ωB97M-V//r2SCAN+rVV10 gives the reaction MoO2Cl* + H2 → (MoO2Cl·H2)* (with its H-H bond parted) on hydroxylated monoclinic ZrO2(-111), with 4.5 bridging OH per nm², carrying the product of O-H* + MoO2Cl2 → O-MoO2Cl* + HCl (1.33 nm² cell) (remark: not checked against measurements; the precursor's own reaction is doubtful) an activation barrier relative to the adsorbed state of 1.89 eV and a transition-state energy referenced to the reactants at infinite separation of 1.68 eV.
HSE06-D3(BJ)//r2SCAN+rVV10 gives the reaction [C5H13O2Si]* + Ru(PhEt)(Et-chd) → [C5H13O2Si]Ru(PhEt)* + Et-chd (Ru(PhEt)(Et-chd) = (1-ethyl-1,4-cyclohexadiene)(ethylbenzene)ruthenium) at a full inhibitor layer of trimethoxy(propyl)silane (bound by Si(nPr)(OMe)3 + H* → SiC5H13O2* + CH4O; 2.8 per nm²) on amorphous SiO2 with 4.1×10¹⁴ OH/cm² (1.45 nm² cell) (remark: not checked against measurements; crowded by its periodic images; from a constrained structure, not a true saddle; one patch of a glass that a learned potential made; the constraint may raise the top; the slab has a lower form; the true top may be higher) an activation barrier relative to the adsorbed state of 3.00 eV.
ωB97M-V//r2SCAN+rVV10 gives the reaction N-H* + Si2Cl6 → N-SiCl3* + SiHCl3 on a-Si3N4 with 4.3 NH2/nm² and 4.3 NH/nm² (1.16 nm² cell) (remark: r2SCAN+rVV10 missed its lab check on barriers; a higher saddle may lie on the way; includes a surface proton's move; its edge-sharing tetrahedra may be unusually reactive; one patch of a glass that a learned potential made; the slab has a lower form) an activation barrier relative to the adsorbed state of 0.82 eV.
HSE06-D3(BJ)//r2SCAN+rVV10 with a CCSD(T) cluster correction gives the etch step (*Si)3Si• + IF5(g) → (*Si)3SiF + IF4(g) (the dangling bond taking F from IF5) on Si(111), with one F on each top Si atom (1.15 nm² cell) (remark: this method missed its lab check on barriers; semilocal DFT tends to lower or remove radicals' barriers) an E_a from the adsorbed state of 0.38 eV, an energy of the TS referenced to the separated reactants of 0.05 eV, a reverse barrier from the adsorbed products of 1.83 eV and a maximum energy climb along the path through desorption, from any state to a later one of 0.38 eV.
r2SCAN+rVV10 predicts that the reaction MoCl5 → MoCl5* (between the inhibitors) at a full inhibitor layer of acetylacetone (enol) (bound by Hacac → C5H7O2* + ½ H2; 2.5 per nm²) on bare ruthenium(0001) (1.57 nm² cell) (remark: not checked against measurements; the adsorbed precursor is ionized, so this holds only at about one per cell; the inhibitors move aside, over an unknown barrier; the top may be a constrained point on the way into the layer) has an activation barrier relative to the adsorbed state of 0.55 eV.
r2SCAN+rVV10 gives the reaction SiMe2(NMe2)2 → SiMe2(NMe2)* + NMe2* (SiMe2(NMe2)2 = bis(dimethylamino)dimethylsilane) on amorphous WO3 with an OH density of 4.1 nm⁻², as a model of native W oxide (1.46 nm² cell) (remark: this method missed its lab check on barriers; one patch of a glass that a learned potential made) an activation barrier relative to the adsorbed state of 0.71 eV and a transition-state energy referenced to the reactants at infinite separation of -0.57 eV.
r2SCAN+rVV10 predicts that the reaction WF6 → WF5* + F* (dissociative adsorption) on O(2×1)/Mo(110) (θ = 0.50 ML, threefold hollow) (1.12 nm² cell) (remark: this method missed its lab check on barriers; a structure isn't fully relaxed) has an E_a from the adsorbed state of 0.09 eV, an apparent barrier referenced to separated reactants of -0.78 eV and an overall energy barrier (largest rise from any state to a later one) of 0.09 eV.
RPBE//r2SCAN+rVV10 predicts that the reaction Ga (adatom) + Ge (top layer) → Ga (top layer) + Ge (adatom) (an adatom's exchange into the top layer) on clean Si(001)-2×1 whose outermost atomic layer is Ge (2.36 nm² cell) (remark: not checked against measurements) has an activation energy E_a of 0.77 eV and a backward reaction barrier of 0.43 eV.
HSE06-D3(BJ)//r2SCAN+rVV10 predicts that the reaction PH2* → PH* + H* (decomposition of an adsorbed fragment; the group's H moves to a surface C atom that is two bonds from its site) at two neighbouring top atoms (C-PH2 and bare C) on otherwise H-covered 4H-SiC(000-1) (0.98 nm² cell) (remark: r2SCAN+rVV10 missed its lab check on barriers) has an activation energy E_a of 0.49 eV and a backward reaction barrier of 1.49 eV.
rev-vdW-DF2//r2SCAN+rVV10 gives the reaction PH2* → PH* + H* (decomposition of an adsorbed fragment; the group's H moves to a surface Ge atom that is two bonds from its site, and its P atom bonds to a surface Ge atom that is two bonds from its site) at the two atoms of one dimer (Ge-PH2 and Ge-H) on otherwise clean Ge(001)-2×1 with an in-plane strain of −1.5% (2.48 nm² cell) (remark: r2SCAN+rVV10 missed its lab check on barriers; a state with two lone dangling bonds may have a lower, spin-polarized form; its electronic state is in doubt; the path was followed in a higher electronic state) an activation energy E_a of 1.30 eV and a backward reaction barrier of 0.60 eV.
RPBE//r2SCAN+rVV10 gives the reaction GaCl3(g) → GaCl2* + Cl* (dissociative adsorption; GaCl2 goes to the P atom and Cl to the In atom) at the two atoms of one dimer (bare In and bare P) on adsorbate-free InP(001) in the 2×4 mixed-dimer structure (2.77 nm² cell) (remark: r2SCAN+rVV10 missed its lab check on barriers; the saddle may be that of another motion) an E_a from the adsorbed state of 0.32 eV, an apparent barrier referenced to separated reactants of -0.99 eV, a backward reaction barrier of -0.03 eV and an overall energy barrier (largest rise from any state to a later one) of 0.35 eV.
RPBE//r2SCAN+rVV10 gives the reaction IMe → C5H7N2* + H* (by C-H scission; IMe = 1,3-dimethylimidazol-2-ylidene) on bare tungsten(110) (1.13 nm² cell) (remark: r2SCAN+rVV10 missed its lab check on barriers) an activation barrier relative to the adsorbed state of 1.15 eV and a transition-state energy referenced to the reactants at infinite separation of -0.73 eV.